- Mn$_2$N [P$\bar{3}$1m], carbon substitutional on nitrogen (C$_\text{N}$) (site 1 of 2), 1-in-9 replacement: DFT (r2SCAN) substitution energy 0.64 eV
- Sn$_2$HfSe$_6$, scandium substitutional on hafnium (Sc$_\text{Hf}$) in a sheet, 1-in-4 replacement: GAM substitution energy 0.00 eV
- H$_6$AlO$_4$I [C2/c], tellurium substitutional on iodine (Te$_\text{I}$), 1-in-4 replacement: DFT (PBEsol) substitution energy 2.67 eV
- Ga2S2Te [I41md], Na substituting for Ga, 1 in 16: r2SCAN+D3(BJ)-ATM (remark: doubtful: it includes the strain energy of another functional's geometry) substitution energy 1.03 eV
- wolframite-type ScNbO4 [P2/c], Au substituting for Sc, 1 in 4: DFT (LDA) (remark: doubtful: it includes the strain energy of another functional's geometry) substitution energy 11.37 eV
- famatinite-type Cu$_3$AsSe$_4$, antimony substitutional on selenium (Sb$_\text{Se}$), 1-in-16 replacement: BEEF-vdW (remark: doubtful: it includes the strain energy of another functional's geometry) substitution energy 0.75 eV
- Cd2HgS2Se [Cmc21], Ga substituting for Hg, 1 in 6: hybrid DFT (HSE06) (remark: doubtful: it includes the strain energy of another functional's geometry) substitution energy -0.05 eV
- Hg$_3$Tl$_2$Se$_4$ [C2/c], phosphorus substitutional on selenium (P$_\text{Se}$) (site 1 of 2), 1-in-16 replacement: DFT (PBEsol) substitution energy 1.47 eV
- In$_2$Sc$_3$Y$_3$N$_8$ [Pm], germanium substitutional on indium (Ge$_\text{In}$) (site 1 of 2), 1-in-4 replacement: MACE-MPA-0 (machine-learned potential) substitution energy 0.59 eV
- Zr$_2$CuLaN$_4$ [P2$_1$/m], lead substitutional on copper (Pb$_\text{Cu}$), 1-in-4 replacement: DFT (PBEsol) substitution energy 4.24 eV
- Ga$_3$In$_3$P$_2$As$_4$ [P3m1], mercury substitutional on indium (Hg$_\text{In}$) (next to 4 P), 1-in-9 replacement: r2SCAN+D3(BJ) (remark: doubtful: it includes the strain energy of another functional's geometry) substitution energy 1.61 eV
- PtRhFeMg [F$\bar{4}$3m], silver substitutional on rhodium (Ag$_\text{Rh}$), 1-in-8 replacement: DFT (r2SCAN) substitution energy 1.20 eV
- ZnCa$_3$N [Pm$\bar{3}$m], arsenic substitutional on nitrogen (As$_\text{N}$), 1-in-8 replacement: MACE-MPA-0 (machine-learned potential) substitution energy 0.75 eV
- GaNbTiC [P$\bar{6}$m2], hafnium substitutional on niobium (Hf$_\text{Nb}$), 1-in-8 replacement: DFT (PBEsol) substitution energy -0.19 eV
- MoSi2-type PdTi$_2$, niobium substitutional on titanium (Nb$_\text{Ti}$), 1-in-18 replacement: r2SCAN+rVV10 substitution energy 0.58 eV
- Al$_6$Cu$_3$Ag [P3m1], silicon substitutional on aluminum (Si$_\text{Al}$) (site 2 of 6), 1-in-18 replacement: TM (remark: doubtful: it includes the strain energy of another functional's geometry) substitution energy 0.65 eV